CHGNet 0.3.0+D3(BJ) (machine-learned potential) run on In3AlP3As (space group Cm), -1.2% biaxial strain in the (010) plane finished: strain energy per atom = 0.832 meV atom⁻¹, average in-plane stress (σxx + σyy)/2 (tensile > 0) = -0.362 GPa
r²SCAN run on rhombohedral cesium hexafluorobromate (space group R-3m, #166), ε_[0001] = -3%, uniaxial finished: strain energy per atom = 1.379 meV atom⁻¹, σ (uniaxial, tension positive) = -0.582 GPa
MACE-MPA-0 (machine-learned potential) run on trigonal Sc4Ni6SiGe (space group P-3m1, #164), ε_[11-20] = +0.8%, uniaxial finished: strain energy per atom = 0.503 meV atom⁻¹, σ (uniaxial, tension positive) = 1.417 GPa
r²SCAN run on orthorhombic LaY2O4 (space group Cmcm, #63), +0.75% (001) biaxial strain finished: strain energy per atom = 1.399 meV atom⁻¹, average in-plane stress (σxx + σyy)/2 (tensile > 0) = 2.043 GPa